compound	symmetry	functional	result
copper cadmium aluminum telluride (CuCdAlTe₃)	Cm, monoclinic	r²SCAN+rVV10	nearest-neighbour Cu–Te distance 2.55 Å; nearest-neighbour Al–Te distance 2.59 Å; nearest-neighbour Cd–Te distance 2.80 Å
CmV(PO₄)₂	C2, monoclinic	r²SCAN+U	nearest-neighbour P–O distance 1.51 Å; nearest-neighbour V–O distance 1.91 Å; Cm–O nearest-neighbor distance 2.40 Å
SrMg₂RuGa intermetallic	P4/mmm, tetragonal	DFT (r2SCAN)	nearest-neighbour Ru–Ga distance 2.42 Å; nearest-neighbour Mg–Ru distance 2.50 Å; nearest-neighbour Sr–Mg distance 3.48 Å
BNiO₄Sc	Pmc2₁, orthorhombic	r²SCAN+U	nearest-neighbour B–O distance 1.36 Å; nearest-neighbour Sc–O distance 1.97 Å; nearest-neighbour Ni–O distance 1.98 Å
SrRh₃ intermetallic	R3̄m, rhombohedral	DFT (r2SCAN)	first-neighbor distance r(Rh–Rh) 2.58 Å; nearest-neighbour Sr–Rh distance 3.11 Å
Sc2HfNb3N6	C2/m	DFT (r2SCAN)	nearest-neighbour Hf–N distance 2.19 Å; nearest-neighbour Nb–N distance 2.19 Å; nearest-neighbour Sc–N distance 2.20 Å
lithium mercury zinc fluoride (Li₂HgZnF₆)	R3, rhombohedral	DFT (r2SCAN)	nearest-neighbour Li–F distance 1.93 Å; nearest-neighbour Zn–F distance 2.00 Å; nearest-neighbour Hg–F distance 2.22 Å
SrYIn4O8	R3m	DFT (r2SCAN)	nearest-neighbour In–O distance 2.18 Å; nearest-neighbour Y–O distance 2.23 Å; nearest-neighbour Sr–O distance 2.33 Å
C₂₀H₃₄N₂NiO₄P₂S₄	P1̄, triclinic	r²SCAN+rVV10	nearest-neighbour N–Ni distance 2.08 Å
Li₃PmBi₂ intermetallic	P3̄m1, trigonal	DFT (r2SCAN)	nearest-neighbour Li–Bi distance 2.80 Å; first-neighbor distance r(Li–Li) 2.91 Å; nearest-neighbour Pm–Bi distance 3.29 Å
barium indium osmium oxide (Ba₃In₂OsO₉)	Immm, orthorhombic	DFT (r2SCAN)	nearest-neighbour Os–O distance 1.91 Å; nearest-neighbour In–O distance 2.01 Å; nearest-neighbour Ba–O distance 2.83 Å
Cl₅P₄S₄Ta	P1̄, triclinic	r²SCAN+rVV10	nearest-neighbour P–S distance 2.09 Å; nearest-neighbour Ta–Cl distance 2.28 Å
SrLaGa₂ intermetallic	P2₁/m, monoclinic	DFT (r2SCAN)	first-neighbor distance r(Ga–Ga) 2.66 Å; nearest-neighbour La–Ga distance 3.16 Å; nearest-neighbour Sr–Ga distance 3.40 Å
europium uranium bromide (EuUBr₆)	C2/c, monoclinic	r²SCAN+rVV10	nearest-neighbour U–Br distance 2.81 Å; nearest-neighbour Eu–Br distance 2.95 Å
K₄CdBi₂ intermetallic	C222₁, orthorhombic	r²SCAN+rVV10	nearest-neighbour Cd–Bi distance 2.72 Å; nearest-neighbour K–Bi distance 3.51 Å; nearest-neighbour K–Cd distance 3.58 Å
barium silver lead chloride (BaAg₂PbCl₆)	R3, rhombohedral	r²SCAN+rVV10	nearest-neighbour Ag–Cl distance 2.64 Å; nearest-neighbour Pb–Cl distance 2.87 Å; nearest-neighbour Ba–Cl distance 3.04 Å
gadolinium rhodium gallium germanide (Gd₂RhGa₄Ge₂)	I4/mmm, tetragonal	DFT (r2SCAN)	nearest-neighbour Rh–Ga distance 2.51 Å; nearest-neighbour Ga–Ge distance 2.86 Å; nearest-neighbour Gd–Ge distance 2.98 Å
Cu₅Au intermetallic	P4/mmm, tetragonal	DFT (r2SCAN)	first-neighbor distance r(Cu–Cu) 2.49 Å; first-neighbor distance r(Au–Au) 2.70 Å
cesium rubidium molybdenum sulfide (CsRbMoS₄)	P2₁/m, monoclinic	r²SCAN+rVV10	nearest-neighbour Mo–S distance 2.18 Å; nearest-neighbour Rb–S distance 3.29 Å; nearest-neighbour Cs–S distance 3.57 Å
GeSbSe	Pnna, orthorhombic	r²SCAN+rVV10	nearest-neighbour Ge–Se distance 2.37 Å; nearest-neighbour Ge–Sb distance 2.65 Å
UNF	P4/nmm	DFT (r2SCAN)	nearest-neighbour U–N distance 2.28 Å; nearest-neighbour U–F distance 2.60 Å
Mg16PdAl12	R3m	DFT (r2SCAN)	nearest-neighbour Mg–Pd distance 2.61 Å; first-neighbor distance r(Al–Al) 2.65 Å; nearest-neighbour Mg–Al distance 2.86 Å; first-neighbor distance r(Mg–Mg) 2.96 Å
As₂Cs₃ErO₈	P3̄m1, trigonal	DFT (r2SCAN)	nearest-neighbour As–O distance 1.67 Å; nearest-neighbour Er–O distance 2.22 Å; nearest-neighbour Cs–O distance 2.89 Å
Ba₃N₈O₆P₆	P3̄, trigonal	DFT (r2SCAN)	nearest-neighbour P–O distance 1.53 Å; nearest-neighbour P–N distance 1.60 Å; nearest-neighbour Ba–O distance 2.74 Å
C₅H₇NO	P2₁/c, monoclinic	r²SCAN+rVV10	nearest-neighbour H–N distance 1.02 Å; nearest-neighbour C–H distance 1.08 Å; nearest-neighbour C–O distance 1.25 Å; nearest-neighbour C–N distance 1.32 Å
Rb2CuZnF6	I4/mmm	DFT (r2SCAN)	nearest-neighbour Cu–F distance 1.92 Å; nearest-neighbour Zn–F distance 1.93 Å; nearest-neighbour Rb–F distance 2.86 Å
ZrV2Ga2	I4/mmm	DFT (r2SCAN)	first-neighbor distance r(Ga–Ga) 2.39 Å; nearest-neighbour V–Ga distance 2.57 Å; nearest-neighbour Zr–Ga distance 2.88 Å
Ba2RuZnN	P4/mmm	r²SCAN+rVV10	nearest-neighbour Ru–N distance 1.90 Å; nearest-neighbour Ba–N distance 2.86 Å; nearest-neighbour Ba–Zn distance 3.43 Å
Y3Pd4Sn	Pm	DFT (r2SCAN)	nearest-neighbour Y–Pd distance 2.80 Å; nearest-neighbour Pd–Sn distance 2.81 Å; first-neighbor distance r(Pd–Pd) 2.85 Å
copper manganese aluminum selenide (CuMn₄AlSe₈)	F4̄3m, cubic	DFT (r2SCAN)	nearest-neighbour Cu–Se distance 2.39 Å; nearest-neighbour Al–Se distance 2.41 Å; nearest-neighbour Mn–Se distance 2.56 Å
hafnium nickel germanide (HfNiGe₂)	P4/nmm, tetragonal	DFT (r2SCAN)	nearest-neighbour Ni–Ge distance 2.37 Å; first-neighbor distance r(Ge–Ge) 2.68 Å; nearest-neighbour Hf–Ge distance 2.80 Å
erbium silicide (ErSi₂)	P6/mmm, hexagonal	DFT (r2SCAN)	first-neighbor distance r(Si–Si) 2.34 Å; nearest-neighbour Er–Si distance 3.05 Å